ZnS [F-43m], Mn on Zn's site at the intrinsic stacking fault on (111), charge 0 | PBEsol on r²SCAN geometries (remark: not checked against measurements) | segregation energy (on the site nearest the fault plane, negative if bound) -0.010 eV
monoclinic HfO$_{2}$, complex formed by a N interstitial defect and a N interstitial defect, charge -1, spin 1/2, about Ci symmetry, nucleus: Hf with 7 O at 2.04 to 2.28 Å and 1 N at 2.43 Å, 2.43 Å from the atom with the most spin, mean of 2 alike | PBEsol on HSE06 geometries (remark: hardly checked against measurements for such a metal; the orbital term is left out, and may be large; the isotropic part lacks core polarization) | isotropic ¹⁷⁷Hf hyperfine coupling a 24.5 MHz | axial ¹⁷⁷Hf hyperfine coupling b (A∥ = a + 2b) 2.94 MHz
fluorinated MgO(111), with 13.1 bridging F per nm², surface O atom (bonded to 3 Mg, and to O of the adsorbate; 2.7 Å below the adsorbate-free surface's top heavy atom) beside adsorbed atomic O, coverage 1.09 per nm² | r²SCAN on r²SCAN+rVV10 geometries (remark: a bond of the surface opens) | Bader charge of O (ground state) -0.84 e | Bader charge of O (with the core hole, counting its charge) -0.45 e
Si, Te at a substitutional site | DD-RSH-CAM (remark: a less sure level) | zero phonon line (hole capture at charge +1) 0.62 eV | relaxation energy (hole capture at charge +1) 0.08 eV | emission peak if radiative (hole capture at charge +1) 0.54 eV | emission width at 300 K (hole capture at charge +1) 0.15 eV
bare, unpassivated (001) surface of the C54 polymorph of TiSi$_{2}$, surface Ti atom (bonded to H and 8 Si, and to C and Ga of the adsorbate; 0.1 Å above the adsorbate-free surface's top heavy atom) beside intact adsorbed GaEt3, at a coverage of 0.64/nm² | r²SCAN+rVV10 (remark: the thin slab distorts; the surface is metastable, as it has a lower form; at best metastable, as a reacted form is lower) | bond length Ti-H 2.04 Å | shortest bond length Ti-Si 2.60 Å | longest bond length Ti-Si 2.98 Å | bond length Ti-C (to the adsorbate) 2.48 Å | bond length Ti-Ga (to the adsorbate) 2.92 Å
gaseous VBr2, name: vanadium dibromide | ωB97M-V//ωB97X-D3(BJ) (remark: not checked against measurements) | vertical ionization energy 9.36 eV | adiabatic ionization energy 9.02 eV | vertical electron affinity 1.61 eV | adiabatic electron affinity 1.78 eV | anion vertical detachment energy 1.97 eV
ligand-exchange pathway from MoOCl$_{3}$ + AlH$_{3}$ to MoH(O)Cl$_{2}$ + AlH$_{2}$Cl in the gas phase | ωB97X-D3(BJ) | Mo-Cl distance (reacting bond in the first reactant) 2.24 Å | Mo-Cl Mayer bond order (reacting bond in the first reactant) 1.09 | Hirshfeld charge on the Mo in the first reactant 0.76 e | Al-H distance (reacting bond in the second reactant) 1.59 Å | Al-H Mayer bond order (reacting bond in the second reactant) 0.95 | Hirshfeld charge on the Al in the second reactant 0.49 e
CHCCHCCCHCHO + O → CHCCHCCCHCO + OH reaction with all species adsorbed on Ru(10-11) | harmonic transition-state theory on RPBE//rev-vdW-DF2 (remark: a lower path, on which other bonds change too, may exist; the barrier may be far too high, as the path may not begin at the reactant's lowest pose) | log10 of the forward rate constant in s⁻¹ (200 °C, per site at unit coverages) -7.5 | log10 of the forward rate constant in s⁻¹ (300 °C, per site at unit coverages) -3.9 | log10 of the forward rate constant in s⁻¹ (400 °C, per site at unit coverages) -1.4 | log10 of the backward rate constant in s⁻¹ (300 °C, per site at unit coverages) -3.7
Al on pristine free-standing 1L h-BN (single atom), where the atom settles on the sheet | r²SCAN+rVV10 (remark: this method missed its lab check) | distance from the sheet's mid-plane 2.70 Å
reactant complex of the gas-phase abstraction Rh(C2H4)2(acac) + CH3 → Rh(CH3C(O)CHC(CH2)O)(C2H4)2 + CH4, doublet; acac: acetylacetonate | PW6B95-D3(BJ)//ωB97X-D3(BJ) (remark: not checked against measurements) | enthalpy at 298 K relative to the separated reactants -46.1 kJ/mol
the product complex of the gas-phase reaction Hf(CH3O)(MeCp)2(CH3) + SiH(NH2)3 → HfH(CH3O)(MeCp)2 + Si(CH3)(NH2)3, singlet; second reactant: a molecular model of a hydride on nitride; surface modeled: silicon nitride | ωB97X-D3(BJ) | Hf-C distance (bond that the reaction breaks) 4.48 Å | Hf-C Mayer bond order (bond that the reaction breaks) 0.00 | Si-H distance (bond that the reaction breaks) 3.72 Å | Si-H Mayer bond order (bond that the reaction breaks) 0.00 | Hf-H distance (bond that the reaction forms) 1.85 Å | Hf-H Mayer bond order (bond that the reaction forms) 0.94
the gas-phase ion-pair formation e⁻ + CH2=C=O → CHCO⁺ + H⁻ + e⁻, parent molecule: ketene | CCSD(T)//ωB97X-D3(BJ) (remark: not checked against measurements) | thermochemical threshold energy at 0 K 13.72 eV
pseudomorphic Pd/Zn(0001) | rev-vdW-DF2 (remark: the same calculation in r2SCAN+rVV10 missed its lab check on wetting) | energy per atom to add monolayer 1 from the unstrained bulk metal (negative if it wets) 0.11 eV | energy per atom to add monolayer 2 from the unstrained bulk metal 0.12 eV | energy per atom to add monolayer 3 from the unstrained bulk metal 0.12 eV | change in surface energy from the first monolayer, against the bulk metal 0.28 J/m² | binding energy per atom of the first monolayer against free atoms (positive if bound) 3.92 eV | energy per atom to bury the first monolayer under the substrate's top layer -0.49 eV
shorted MIM capacitor with a wurtzite Al$_{0.67}$Sc$_{0.33}$N(0001) dielectric and Al(111) electrodes, single-domain film of 6 cation layers, minority cations ordered in zigzag chains, sharp interfaces, fcc Al electrodes strained to the film lattice | r²SCAN+rVV10 (remark: not checked against measurements; the film is so thin that its interfaces distort its middle; an electrode reconstructed) | out-of-plane electric field in the film (negative if it opposes the polarization) 1.6 MV/cm
one chromium atom on an unsupported, defect-free monolayer of 1T-PtS$_{2}$ | HSE06+rVV10 on r²SCAN+rVV10 geometries (remark: not checked against measurements; assumes that the spin changes freely) | barrier to pass through the sheet from its deepest site 2.50 eV
Cl atom elimination from IrOCl upon gas-phase electron capture to leave the IrO⁻ anion | ωB97M-V//ωB97X-D3(BJ) (remark: not checked against measurements) | thermochemical threshold energy at 0 K 2.11 eV
β-Si$_{3}$N$_{4}$ (10-10) facet functionalized with NH$_{2}$ at 4.5/nm² and NH at 4.5/nm², O atom (bonded to N and Si of the surface; accepting 2 H bonds from N) of reacted atomic O (turned into H2NO (with NH2 from the slab, on Si)), at a coverage of 0.76/nm² | r²SCAN ΔSCF on r²SCAN+rVV10 geometries (remark: its lab check passed, but had no case like this; other products may be lower) | core-level O 1s binding energy (from the vacuum level of the adsorbate-free surface, calibrated to one measured line) 536.87 eV
the gas-phase dissociative ionization e⁻ + Mo(CO)2(PMe3) → Mo(CO)2⁺ + PMe3 + 2 e⁻ | r²SCAN-D4//ωB97X-D3(BJ) (remark: not checked against measurements) | thermochemical threshold energy at 0 K 9.82 eV
4H-SiC, F interstitial defect, 4H structure, net charge +1, Cs-symmetric geometry | r²SCAN | bond length F-C (at the defect) 1.489 Å | net spin moment 0 μB
Si2CN4 [Aea2], interstitial H, with the pure elements as reservoirs | rev-vdW-DF2 with HSE06 band edges (remark: a lower state may be missing; not checked against measurements) | formation energy with Fermi level in mid gap 0.79 eV | most stable charge with Fermi level in mid gap -1 e
aqueous-phase [Zn(NH$_{3}$)$_{3}$(OH)]+, tetrahedral coordination, spin singlet | B3LYP-D4/C-PCM with no outer waters | highest harmonic wavenumber 3818 cm-1
reaction C2* → 2 C* on Al-terminated θ-CuAl2(001) | harmonic transition-state theory on r²SCAN+rVV10//rev-vdW-DF2 (remark: the same calculation in rev-vdW-DF2 missed its lab check on barriers; the saddle has no imaginary mode on a rigid slab) | log10 of the forward rate constant in s⁻¹ (200 °C) -8.1 | log10 of the forward rate constant in s⁻¹ (300 °C) -4.3 | log10 of the forward rate constant in s⁻¹ (400 °C) -1.7 | log10 of the backward rate constant in s⁻¹ (300 °C, per site at unit coverages) -1.7
gas-phase dissociative electron attachment e⁻ + Se(NMe2)2 → Se(NMe2)⁻ + NMe2 | ωB97M-V//ωB97X-D3(BJ) (remark: not checked against measurements) | thermochemical threshold energy at 0 K 0.38 eV
amorphous InGaZnO4 of low density (5.53 g/cm³), O atom (bonded to 2 In and 1 Ga; 3.34 Å from the defect) at an O vacancy holding two H (charge +2; as one H on metal and a hydroxyl; the missing O was bonded to 1 In and 2 Ga; nearest metals Ga at 1.7 Å, In at 2.2 Å, Ga at 2.5 Å, Zn at 3.0 Å and Ga at 3.5 Å) | LAK on r²SCAN geometries (remark: such values missed their lab check; a learned potential made the glass) | quadrupole coupling C_Q of ¹⁷O 4.07 MHz